rev-vdW-DF2 predicts that an ordered monolayer of the alkyne C10H18 (R-C≡CH → RCC* + ½ H2, R = octyl) on bare Mo(110) surface (remark: not checked against measurements; a small difference, which magnifies errors) has a differential reaction energy per molecule from 3.58 to 4.09 molecules/nm² (negative = favorable) of -3.3 eV and a differential reaction energy per molecule from 4.09 to 4.77 molecules/nm² (negative = favorable) of -3.7 eV.

rev-vdW-DF2 gives an ordered monolayer of the carboxylic acid C11H5F17O2 (R-COOH → RCOO* + H*, R = 1H,1H,2H,2H-perfluorodecyl, H* on a surface anion) on bare monoclinic HfO2(-111) (remark: not checked against measurements; a small difference, which magnifies errors) a differential reaction energy per molecule from 2.29 to 3.44 molecules/nm² (negative = favorable) of -2.4 eV.

r2SCAN+rVV10 on rev-vdW-DF2 geometries predicts that an ordered monolayer of the phosphonic acid C8H19O3P (R-PO(OH)2 → RPO3* + H2, R = octyl) on bare W(110) (remark: not checked against measurements; a small difference, which magnifies errors) has a differential reaction energy per molecule from 3.54 to 4.04 molecules/nm² (negative = favorable) of -4.4 eV and a differential reaction energy per molecule from 4.04 to 4.72 molecules/nm² (negative = favorable) of -4.6 eV.

rev-vdW-DF2 gives an ordered monolayer of the sulfonic acid C12H26O3S (R-SO3H → RSO3* + ½ H2, R = dodecyl) on bare Cu(100) surface (remark: not checked against measurements; a small difference, which magnifies errors) a differential reaction energy per molecule from 3.94 to 4.51 molecules/nm² (negative = favorable) of -2.7 eV and a differential reaction energy per molecule from 4.51 to 5.26 molecules/nm² (negative = favorable) of -0.4 eV.

optB88-vdW//r2SCAN+rVV10 predicts that an inhibitor layer of trimethoxy(phenyl)silane (bound by SiPh(OMe)3 + H* → SiC8H11O2* + CH4O) on methylated amorphous SiO2 with 2.8 Si-CH3/nm² and 1.4 OH/nm² (model of SiOCH) (1.45 nm² surface unit cell) (remark: r2SCAN+rVV10 missed its lab check on layers' densities and losses; another form might fill its gaps; one patch of a glass that a learned potential made; the slab may have a lower form; this layer may not form) has a reaction energy per newly adsorbed molecule as the surface density rises from 0 to 0.7 molecules/nm² of -0.93 eV and a reaction energy per newly adsorbed molecule as the surface density rises from 0.7 to 1.4 molecules/nm² of 0.25 eV.

ωB97M-V//r2SCAN+rVV10 gives an inhibitor layer of benzenethiol (bound by PhSH + OH* → C6H5S* + H2O) on a-Al2O3 (7.2 OH/nm²) (1.11 nm² surface unit cell) (remark: r2SCAN+rVV10 missed its lab check on layers' densities and losses; one patch of a glass that a learned potential made; the full layer is unfavourable at 200 °C and 100 Pa; the slab has a lower form) a reaction energy per newly adsorbed molecule as the surface density rises from 1.8 to 2.7 molecules/nm² of 0.21 eV and a reaction energy per newly adsorbed molecule as the surface density rises from 2.7 to 3.6 molecules/nm² of 0.31 eV.

RPBE//r2SCAN+rVV10 gives an inhibitor layer of CF3COOH (bound by CF3COOH → C2O2F3* + ½ H2) on clean Ru(0001) surface (1.57 nm² surface unit cell) (remark: r2SCAN+rVV10 missed its lab check on layers' densities and losses) a reaction energy per newly adsorbed molecule as the surface density rises from 0 to 0.6 molecules/nm² of -0.60 eV, a reaction energy per newly adsorbed molecule as the surface density rises from 0.6 to 1.3 molecules/nm² of -0.48 eV, a reaction energy per newly adsorbed molecule as the surface density rises from 1.3 to 1.9 molecules/nm² of -0.48 eV, a reaction energy per newly adsorbed molecule as the surface density rises from 1.9 to 2.5 molecules/nm² of -0.45 eV, a reaction energy per newly adsorbed molecule as the surface density rises from 2.5 to 3.8 molecules/nm² of -0.43 eV and a reaction energy per newly adsorbed molecule as the surface density rises from 3.8 to 4.4 molecules/nm² of -0.35 eV.